Calculated properties

A 2D sheet of ordered W₀.₅Mo₀.₅S₁.₅Se₀.₅ (+0.8% in-plane uniaxial strain perpendicular to the shortest lattice vector) was studied in PBE0@PBE (remark: doubtful), where its EA equals 3.63 eV.
A 2D sheet of WSSe was studied in MS2, where its EA equals 3.87 eV.
Within GGA-PBEsol, a sheet of SnI2 is found to have an EA of 3.88 eV.
Within HSE, a sheet of GaTe is found to have an EA of 3.50 eV.
Within GGA-PBEsol, a 2D sheet of HfSTe (in-plane strain: +0.75%, biaxial) is found to have an EA of 5.32 eV.
Within r2SCAN+D3(BJ), a 2D sheet of ordered GaTe₀.₂₅Se₀.₂₅S₀.₅ (in-plane strain: +2%, biaxial) (remark: doubtful) is found to have an EA of 4.24 eV.
A 2D sheet of CdBiSbTe₄ was studied in GGA-PBE, where its EA equals 4.33 eV.
A 2D sheet of SbI₃ was studied in HSE, where its EA equals 3.94 eV.